Simulation summary

Crystal & Space group & Case & Functional & Surface energy σ [J m-2] \\
\hline
As$_{6}$Cd$_{2}$O$_{18}$Sr & R$\bar{3}$m & (11$\bar{2}$3) surface & r2SCAN+rVV10 & 0.98 \\